DFT results

formula & symmetry & case & theory & result \\
\hline
Mg4PtPdGe2 & P-6m2 & - & r²SCAN+SOC & calculated electronic band gap 0.00 eV \\
Ba$_3$LiO$_9$Ru$_2$ & P-3m1 & neutral Ba vacancy (V$_{\mathrm{Ba}}$) (site 1 of 2), 30-atom supercell & mBEEF & electronic density of states near the Fermi level (within about 0.4 eV) 0.594 states/eV per atom \\
(110) Mo$_8$TaW$_2$ surface & C2/m & 12.4 Å thick film & HISS & WF 3.99 eV \\
Al$_3$Pt$_4$SnY$_2$ & C222 & Ir-on-Pt substitution (Ir$_{\mathrm{Pt}}$) (site 1 of 3), 1 out of 12 & HSE06 & electronic density of states near the Fermi level (within about 0.4 eV) 0.327 states/eV per atom \\